When the gas-phase reaction TeH(OEt) → Te + EtOH is calculated with ωB97M(2)//PBE0-D3(BJ) (remark: not checked against measurements; the products need a change of spin), the one-step enthalpy of the transition state relative to the reactants at 298 K is 156.5 kJ mol⁻¹. When the gas-phase dissociative ionization e⁻ + Ir(iPr-amd) → Ir⁺ + iPr-amd + 2 e⁻ (iPr-amd: N,N'-diisopropylacetamidinato) is calculated with B2GP-PLYP-D3(BJ)//ωB97X-D3(BJ) (remark: not checked against measurements; a ground state's spin is unsure), the thermodynamic energy threshold E$_{thr}$ at 0 K is 12.30 eV. We ran DFT (r2SCAN) on Ti-doped wurtzite Al$_{0.75}$Sc$_{0.25}$N with Ti on 18.8% of cation sites and charge-compensating vacancies on 6.25% of cation sites (stress-free, Al$_{24}$Sc$_{12}$Ti$_{9}$N$_{48}$ SQS supercell, one configuration) (remark: the same calculation in r2SCAN+rVV10 missed its lab check) and found that its thickness-extensional coupling factor squared, k_t² is 30.3 %. When Ru(10$\bar{1}$1) with adsorbed cyclo-CH(O)CH$_{2}$CH$_{2}$CHCHCH is calculated with rev-vdW-DF2 (remark: this method missed its lab check), the formation energy taking H$_{2}$O(g), CH$_{4}$(g) and H$_{2}$(g) as reference states is 4.08 eV. When the aqueous cleavage of the Si-O bond of Si(OSi(OH)3)F2-OSi(OH)3 (a cluster model of SiO2) by HF (1 M etchant, 3 more waters treated explicitly, associative channel) is calculated with r2SCAN-D4/SMD//B3LYP-D4 (remark: this method missed its lab check; the change with temperature is unreliable), the base-10 logarithm of the per-bond Eyring rate in s⁻¹ at 80 °C and an etchant concentration of 1 mol L⁻¹ is 7.0. We ran rev-vdW-DF2//r2SCAN+rVV10 on XeF$_{2}$ on 1L h-BN, free-standing (coverage 0.74 per nm², reacted: split into Xe (unbound) and 2 × F (on B), 2 Xe-F bonds opened) (remark: not checked against measurements; other products may be lower) and found that its reactive adsorption energy relative to the gas-phase molecule (negative = exothermic) is -0.43 eV. We ran r2SCAN+rVV10 on the etch step (*O)2SiF(OH) + HF(g) → (*O)SiF2(OH) + *OH (HF breaking the Si-O back bond) on a-SiO$_{2}$ with 4.1 OH/nm² (initial first coordination shell of one Si: F at 1.59 Å and O at 1.59, 1.61, 1.63 Å, in-plane cell area 1.45 nm²) (remark: one patch of a glass that a learned potential made; one site of one small amorphous model; the reference surface relaxed to a lower form; the surface is metastable, as it has a lower form) and found that its ZPE(TS) − ZPE(adsorbed state) is -0.06 eV, its ZPE correction to the transition-state energy (vs. separated reactants) is 0.02 eV, its ZPVE correction to the adsorption energy before reaction is 0.08 eV and its zero-point correction to ΔE$_{r}$, infinitely separated reactants to product is 0.08 eV. We ran ωB97M-V/C-PCM//B3LYP-D4 on Si-H cleavage by HF$_{2}$⁻(aq) in Si(OH)F$_{2}$-H (1 M etchant, 3 more waters treated explicitly, associative channel) (remark: this method missed its lab check) and found that its Gibbs free energy barrier at 25 °C (largest rise from the reactants or any preceding minimum, including off-path minima) is 57.4 kJ mol⁻¹ and its base-10 logarithm of the per-bond Eyring rate in s⁻¹ at 25 °C and an etchant concentration of 1 mol L⁻¹ is 2.7. We ran DFT (r2SCAN) on an additional H atom in a-Ti$_{35}$Si$_{22}$N$_{43}$ (single-cell value, site of lowest energy, neighbors Ti (1.82 Å), Ti (1.90 Å), Ti (2.07 Å)) (remark: a learned potential made the glass) and found that its lowest of the three normal-mode frequencies of hydrogen in a rigid host is 773 cm^-1, its vibrational wavenumber of H in the frozen host (intermediate of three modes) is 1112 cm^-1 and its ν$_{max}$ of the three H modes (host fixed) is 1584 cm^-1. When a freestanding 1.24 nm thick membrane with (111) surface orientation, made of Cu in No. 225 (thickness: 6 atomic layers, top-side adsorbate: ordered O at 9 atoms/nm², temperature: 300 K, transport direction: [10$\bar{1}$]) is calculated with RPBE on rescaled r2SCAN geometries (remark: not checked against measurements; functionals differ widely on its moments), the ballistic Landauer conductance per width is 11.9 G₀/nm, the ballistic conductance per unit cross-sectional area is 0.723 ×10¹⁵ S/m², the conductance per unit cross section relative to bulk in the ballistic limit is 0.646, the σ/σ$_{bulk}$ (same constant τ) is 0.443 and the ballistic conductance relative to the clean film along the same crystal direction is 0.633. We ran PBE0-D3(BJ)//ωB97X-D3(BJ) on the gas-phase dissociative ionization e⁻ + GeH2Et2 → GeHEt2 + H⁺ + 2 e⁻ (remark: not checked against measurements) and found that its thermodynamic energy threshold E$_{thr}$ at 0 K is 17.10 eV. When the gas-phase reaction AlH2(OEt) → AlH2(OH) + C2H4 is calculated with ωB97M-V//PBE0-D3(BJ) (remark: not checked against measurements), the molar enthalpy of reaction, Δ_rH_m, at 298 K is 51.8 kJ mol⁻¹, the ΔG (298 K, 1 bar) is 9 kJ mol⁻¹, the ΔG (500 K, 1 bar) is -21 kJ mol⁻¹ and the ΔG (700 K, 1 bar) is -51 kJ mol⁻¹. We ran transition-state theory on CCSD(T)//PBE0-D3(BJ) on the gas-phase reaction SiH3(NiPr2) → SiH3(NHiPr) + propene (remark: not checked against measurements) and found that its decadic logarithm of k∞ in s⁻¹ at a temperature of 200 °C is -18.6, its decadic logarithm of k∞ in s⁻¹ at a temperature of 300 °C is -13.0 and its decadic logarithm of k∞ in s⁻¹ at a temperature of 400 °C is -9.1. We ran optB86b-vdW on r2SCAN geometries on Rh on Sc's site in Al3Sc in Pm-3m (remark: not checked against measurements) and found that its heat of solution of rhodium (references: bulk Rh and bulk Sc) is 0.97 eV. We ran ωB97X-D3(BJ) on the transition state of the gas-phase abstraction SiF4 + CH3 → SiF3 + CH3F (doublet path) and found that its magnitude of the imaginary vibrational frequency is 974 cm^-1, its silicon–carbon interatomic distance for the additional bond joining the reactants is 3.25 Å, its Si-C MBO (additional reactant–reactant bond) is 0.31, its Hirshfeld partial charge summed over the first reactant's atoms is -0.22 e and its net spin population on the first reactant fragment is 0.66. We ran PBE0-D3(BJ) on the gas-phase reaction ScCl2(NMe2) → ScCl2 + NMe2 and found that its Sc-L bond length in the reactant (L = leaving ligand, bound through N) is 1.937 Å, its overall Wiberg-Mayer bond order between the leaving ligand and the rest of the complex is 1.06, its relaxed force constant (1/compliance constant) of the scissile bond is 315 N/m, its total Bader charge of the departing ligand in the reactant complex is -0.53 e and its unrelaxed electronic dissociation energy is 377 kJ mol⁻¹. When the gas-phase dissociation AlMe(NEtMe) → AlMe + NEtMe is calculated with CCSD(T)//ωB97X-D3(BJ) (remark: not checked against measurements), the bond dissociation energy D_0 is 2.37 eV. We ran DFT (r2SCAN) on an O atom (bonded to 2 In and 2 Ga at 1.89 to 2.30 Å) in amorphous oxide of In and Ga in the atomic ratio 1:1 (quenched, defect-free, sample ID 2) (remark: such values missed their lab check; a learned potential made the glass) and found that its ¹⁷O quadrupole coupling constant (C_Q) is 1.68 MHz and its asymmetry parameter η of the electric field gradient tensor is 0.79. We ran r2SCAN with HSE06 band edges on a F interstitial in tetragonal BaTiO$_{3}$ (chemical potentials referenced to the elemental phases) (remark: the perfect host is probably unstable at 0 K; a lower state may be missing; not checked against measurements) and found that its midgap formation energy is -0.62 eV and its most stable charge state with the Fermi level at midgap is 1 e. We ran r2SCAN+rVV10 on layered hexagonal Al$_{0.67}$Sc$_{0.33}$N (layers constrained to be planar) doped with 6.25% Be on the cation sublattice and charge-compensated by 2.08% vacancies on the N sublattice (stress-free, Al$_{29}$Sc$_{16}$Be$_{3}$N$_{47}$ SQS supercell, one configuration) and found that its effective CN of Al is 4.5, its average length of bonds to Al is 1.969 Å, its effective CN of Sc is 4.7, its average length of bonds to Sc is 2.100 Å, its effective CN of Be is 2.9 and its average length of bonds to Be is 1.772 Å. When a (111) superlattice of perovskite SrTiO3 and SrSnO3 (3 and 1 cation planes in turn, stress-free, space group C2/m) is calculated with r2SCAN+rVV10 (remark: not checked against measurements), the effective coordination number (ECN) of titanium is 6, the maximum displacement of titanium atoms from their ideal sites is 0.02 Å, the mean Sn–X distance (X = bonded atom) is 2.034 Å, the min. Sn bond length is 2.031 Å, the effective coordination number (ECN) of tin is 6 and the maximum displacement of tin atoms from their ideal sites is 0.00 Å. We ran HSE06 on r2SCAN geometries on a Ga atom (bonded to 4 O; 2.60 Å from the defect) at an O vacancy (charge +2; the missing O was bonded to 3 In and 1 Ga; nearest metals In at 2.2 Å, In at 2.4 Å, Ga at 2.6 Å, In at 2.8 Å and In at 3.8 Å) in amorphous In-Ga-Zn oxide (In:Ga:Zn = 4:1:1) (remark: such values missed their lab check; a learned potential made the glass) and found that its nuclear quadrupole coupling constant C_Q of ⁷¹Ga is 26.6 MHz. We ran DFT (r2SCAN) on an O atom (neighbours Ga at 1.87 Å (which has 3 O), Ga at 1.95 Å (5 O), In at 2.12 Å (5 O); 2.69 Å from the defect) at interstitial H (charge -1; as H on metal; nearest metals Ga at 1.5 Å, In at 3.0 Å, In at 3.0 Å, Ga at 3.1 Å and Ga at 3.2 Å) in amorphous oxide of In and Ga in the atomic ratio 1:2 (remark: such values missed their lab check; a learned potential made the glass; usually not the lowest form at this charge) and found that its ¹⁷O quadrupole coupling constant (C_Q) is -3.49 MHz and its asymmetry parameter η of the electric field gradient tensor is 0.78. We ran r2SCAN+rVV10 on the clean Ir(111) surface after uptake of 7.9 N atoms/nm² (0.76 nm² surface cell) (remark: this method missed its lab check on level shifts) and found that its work function is 6.25 eV and its modification-induced work function change, ΔΦ is 0.60 eV.